r2SCAN meta-GGA gives the (11-20) surface of RhCo2Ni (P3m1) (6.4 Å film) (remark: doubtful: it includes the strain energy of another functional's geometry) an E_surf of 2.33 J/m^2.
r2SCAN meta-GGA predicts that the (111) cubic intermetallic RuIr3 surface (Pm-3m) (11.0 Å film) has an E_surf of 2.63 J/m^2.
PET-OMat-S (machine-learned potential) predicts that the (100) tetragonal intermetallic Au3In4Sn2 surface (I-4m2) (7.0 Å film) (remark: doubtful: the cell's symmetry or starting geometry may have kept it from a lower structure) has an E_surf of 0.44 J/m^2.
HSE06 hybrid DFT predicts that the (100) tetragonal intermetallic YPd3Au4 surface (I4/mmm) (10.2 Å film) (remark: doubtful: it includes the strain energy of another functional's geometry) has an E_surf of 1.13 J/m^2.
r2SCAN meta-GGA predicts that the (110) tetragonal intermetallic Ta2Pd3 surface (I4/mmm) (4.0 Å film) has an E_surf of 2.25 J/m^2.
DFT (PBEsol) predicts that the (100) surface of NbAs2 (C2/m) (12.2 Å film) has an E_surf of 1.67 J/m^2.
DFT (PBEsol) predicts that the (100) surface plane of orthorhombic strontium nickel phosphide (SrNi4P2) (Cmmm) (9.7 Å film) has an E_surf of 1.50 J/m^2.
HISS predicts that the (100) surface of LaZnAl (Pnma) (11.5 Å film) (remark: doubtful: it includes the strain energy of another functional's geometry) has an E_surf of 1.33 J/m^2.
r²SCAN+SOC gives the (001) surface of Ta5Mo2 (C2/m) (14.3 Å film) (remark: doubtful: it includes the strain energy of another functional's geometry) an E_surf of 3.14 J/m^2.
vdW-DF2 predicts that the (110) surface of RuPtNi3Al5 (P4mm) (6.3 Å film) (remark: doubtful: it includes the strain energy of another functional's geometry) has an E_surf of 1.06 J/m^2.
r2SCAN meta-GGA predicts that the (11-20) surface plane of rhombohedral strontium hafnium phosphide (SrHfP2) (R3m) (9.6 Å film) has an E_surf of 1.05 J/m^2.
EAM (force field) gives the (110) tetragonal intermetallic W5Mo surface (P4/mmm) (4.5 Å film) an E_surf of 2.49 J/m^2.